DFT results

Rb4PtSi2O7 [P-1, No. 2]
functional: r2SCAN
elastic constant (C45): -0.3 GPa
elastic constant (C46): 1.6 GPa
elastic constant (C56): 0.4 GPa

Mn5Si3-type Y5Si3
functional: r2SCAN
remark: metallic, and in good metals electrons carry most of the heat
electronic thermal conductivity by Wiedemann Franz at 300 K: 5.5 W/(m K)
bulk over shear modulus: 1.32
longitudinal sound speed: 5.83 km/s
transverse sound speed: 3.58 km/s
mean sound speed: 3.95 km/s
Debye temperature: 403 K
minimum lattice thermal conductivity: 0.85 W/(m K)
measured: Debye temperature = 348 K (calorimetric, low-temperature specific heat)

lanthanum rhodium boride (LaRh3B) [Pm-3m, No. 221]
functional: r2SCAN
states at the Fermi level: 0.57 per eV per atom

calcium copper antimonide (Ca6CuSb2) [P-62m, No. 189]
functional: r²SCAN+rVV10
states at the Fermi level: 0.13 per eV per atom

YCoSb2 [P4/nmm]
functional: r2SCAN
shear modulus: 43.9 GPa
Young's modulus: 111 GPa
Poisson ratio: 0.26
density: 7.29 g/cm³
hydrostatic bulk modulus: 77.2 GPa
universal anisotropy index: 0.12

Y6P2Te3S [C2/m]
functional: r²SCAN+rVV10
elastic constant (C46): -9.7 GPa

Sr2Ag4InSn3 intermetallic [P-4m2, No. 115]
functional: r2SCAN
remark: metallic, and in good metals electrons carry most of the heat
bulk over shear modulus: 2.95
longitudinal sound speed: 3.42 km/s
transverse sound speed: 1.65 km/s
mean sound speed: 1.86 km/s
Debye temperature: 188 K
minimum lattice thermal conductivity: 0.43 W/(m K)

Y5RuAg4 intermetallic [P4/mmm, No. 123]
functional: r2SCAN
volume: 22.9 Å³ per atom

Sr2LaZn9 intermetallic [R-3m, No. 166]
functional: r2SCAN
permittivity at 633 nm (ε1): -15
permittivity at 633 nm (ε2): 15

Zr2ON2 [I4/mmm, No. 139]
functional: r2SCAN
nearest neighbours (Zr–O): 1.96 Å
nearest neighbours (Zr–N): 2.16 Å

Na2PdBr6 [P21/c]
functional: r²SCAN + spin-orbit coupling
valence spin splitting: 0.00 meV
valence spin splitting coefficient α: 0.00 eV Å
conduction spin splitting: 0.00 meV
conduction spin splitting coefficient α: 0.00 eV Å

ordered ScMg2.5Zn0.5 [Amm2, No. 38]
functional: r2SCAN
absorption of a small sphere in water (400 to 700 nm): 21 μm²/μm³
absorption of a small sphere in water (700 to 1350 nm): 5.2 μm²/μm³

silver lead thorium bromide (Ag2PbThBr8) [P-1, No. 2]
functional: r²SCAN+rVV10
formation energy: -1.17 eV per atom

SrMg(SO4)2 [R-3]
functional: HSE06
calculated least direct gap: 8.27 eV
calculated band gap with spin-orbit coupling: 8.21 eV

palladium platinum antimonide (PdPt14Sb) [Cmmm, No. 65]
functional: r2SCAN
interband ε2 (3 eV): 12
interband ε2 (5 eV): 6.0

silver mercury iodide (AgHgI2) [P-1, No. 2]
functional: r²SCAN+rVV10
mean Bader charge (Ag): 0.31 e
mean Bader charge (Hg): 0.30 e
mean Bader charge (I): -0.30 e